Calculated properties

r2SCAN+rVV10//rev-vdW-DF2 gives *NHN → *NH + *N over Mo(321) (remark: not checked against measurements) a ΔE_rxn (species adsorbed separately) of -2.43 eV.
optB88-vdW//rev-vdW-DF2 gives *CCO → *C2 + *O over Ir(111) (remark: not checked against measurements) a ΔE_rxn (species adsorbed separately) of 1.54 eV.
optB88-vdW//r2SCAN+rVV10 gives the reaction [C2H3O2]* + Ru(PhEt)(Et-chd) → [C2H3O2]Ru(PhEt)* + Et-chd (Ru(PhEt)(Et-chd) = (1-ethyl-1,4-cyclohexadiene)(ethylbenzene)ruthenium) at a full inhibitor layer of acetic acid (bound by AcOH + OH* → C2H3O2* + H2O; 0.7 per nm²) on methylated amorphous SiO2 (a model of SiOCH), with 2.8 Si-CH3 and 1.4 OH per nm² (1.45 nm² cell) (remark: not checked against measurements; one patch of a glass that a learned potential made; the slab may have a lower form) a ΔE_rxn (separated reactants → separated products) of 2.54 eV.
optB88-vdW//rev-vdW-DF2 gives the reaction Ru(dmbd)(CO)* → Ru(CO)* + dmbd* on Ru(10-11) (dmbd: 2,3-dimethylbutadiene) (remark: this method puts whole depositions too far uphill) a ΔE_rxn (species adsorbed separately) of -0.08 eV.
rev-vdW-DF2//r2SCAN+rVV10 predicts that the reaction [C6H6N]* + Ru(EtCp)2 → EtCp* + [C6H6N]Ru(EtCp) (Ru(EtCp)2 = bis(ethylcyclopentadienyl)ruthenium) at a full inhibitor layer of aniline (bound by aniline → C6H6N* + ½ H2; 5.4 per nm²), less one molecule per cell, on clean Cu(111) surface (supercell area of 1.48 nm²) (remark: not checked against measurements; a surface atom is drawn up, over an unknown barrier) has a ΔE_rxn (separated reactants → separated products) of 3.98 eV.
optB88-vdW//r2SCAN+rVV10 gives the reaction Ru(dmpd)2 → C14H21Ru* + H* (by C-H scission; Ru(dmpd)2 = bis(2,4-dimethylpentadienyl)ruthenium) on Cu2O(100) with a bridging OH density of 5.6 nm⁻², as a model of the native oxide on Cu (supercell area of 1.43 nm²) (remark: not checked against measurements) a reaction energy to the adsorbed products, relative to the separated reactants of 0.31 eV.
r2SCAN+rVV10 gives the reaction Mg(C5H5)2(g) + NH2* → NH(MgC5H5)* + C5H6(g) (exchange with a surface group; the two bonds swap partners) at a surface In atom on otherwise adsorbate-free InN(10-10) surface (adjacent N-H group, surface supercell of 1.61 nm²) (remark: not checked against measurements; the surface rearranged as it relaxed) a ΔE_rxn from the separated reactants to the separated products of -0.37 eV, a reaction energy ΔE, separated reactants → adsorbed products (before desorption) of -1.47 eV and an energy of desorption of the gaseous product of 1.10 eV.
RPBE//r2SCAN+rVV10 gives the reaction SiH2Cl* → SiH2* + Cl* (decomposition of an adsorbed fragment; the group's Cl moves to a surface Si atom that is three or more bonds from its site, and its Si atom bonds to a surface Si atom that is two bonds from its site) at the two atoms of one dimer (Si-SiH2Cl and Si-Cl) on otherwise adsorbate-free Si(001)-(2×1) (surface supercell of 2.36 nm²) (remark: not checked against measurements) a ΔE to the best-site product found of -0.65 eV.